Calculated properties

formula & space group & system & functional & remark & result \\
\hline
HfSe$_2$Te$_2$Zr & Pm & nanosheet, 1 layer thick & MVS & - & computed smallest valence-to-conduction band gap at the same k-point 0.406 eV \\
(101)-oriented manganese mononitride surface & I4/m & 8.3 Å slab & DFT (PBEsol) & - & net magnetic moment μ 0.18 μ_B/atom \\
Ba$_2$HIO & C2/m & - & HSE06 hybrid DFT & - & minimum distance between any two atoms 2.530 Å \\
Ag$_4$CuLa$_8$Mg$_2$Zn & P2/m & - & DFT (PBEsol) & - & aggregate shear-wave velocity V$_S$ 1.300 km/s; θ$_D$ from the mean sound velocity 146.8 K \\
InAl2NAs2 & Cm & (010) surface, 7.5 Å film & r2SCAN+D3(BJ) & - & E$_{vac}$ − E$_{VBM}$ 5.26 eV \\
As$_2$Cs$_3$Na$_3$ & R$\bar{3}$m & lead incorporated on the sodium sublattice, substitution level 1/12 & r2SCAN meta-GGA & doubtful: the cell's symmetry or starting geometry may have kept it from a lower structure & total magnetization of the cell 3 μB; largest local magnetic moment (spin contribution) 0.460 μB \\
copper monoxide & P4$_2$/mmc & germanium incorporated on the oxygen sublattice, with 25% germanium & DFT (PBEsol) & - & average DOS within approximately ±0.4 eV of the Fermi level 0.149 states/eV per atom \\
Cs2AsF5 & I4mm & - & SevenNet-0+D3(BJ) (machine-learned potential) & - & V/N 23.6 Å3/atom \\